DFT results

- Ga2In2N3Sb (P1): SevenNet-l3i5 (machine-learned potential) Voigt–Reuss–Hill shear modulus 13.46 GPa, polycrystalline Young's modulus (Hill) 36.36 GPa, Poisson's ratio from the Hill-averaged bulk and shear moduli 0.350, vL (polycrystal) 3.145 km/s, aggregate shear-wave velocity VS 1.509 km/s, Debye temperature ΘD from the average sound velocity 190.3 K
- Pb3S2Se (P-3m1): r2SCAN Voigt–Reuss–Hill shear modulus 32.31 GPa, polycrystalline Young's modulus (Hill) 81.74 GPa, elastic stiffness coefficient c11 98.99 GPa, elastic stiffness coefficient c12 30.81 GPa, elastic stiffness coefficient c13 44.54 GPa
- Li6NiCl8 (Fm-3m): MACE-MPA-0 (machine-learned potential) Voigt–Reuss–Hill shear modulus 17.87 GPa, polycrystalline Young's modulus (Hill) 45.28 GPa, elastic stiffness coefficient c11 51.96 GPa, elastic stiffness coefficient c12 22.61 GPa, elastic stiffness coefficient c44 20.39 GPa, Poisson's ratio from the Hill-averaged bulk and shear moduli 0.267
- SnAuLi2 (F-43m): PET-MAD-S 1.6 (machine-learned potential) Voigt–Reuss–Hill shear modulus 29.97 GPa, polycrystalline Young's modulus (Hill) 77.44 GPa, elastic stiffness coefficient c11 77.95 GPa, elastic stiffness coefficient c12 54.17 GPa, elastic stiffness coefficient c44 54.61 GPa, Poisson's ratio from the Hill-averaged bulk and shear moduli 0.292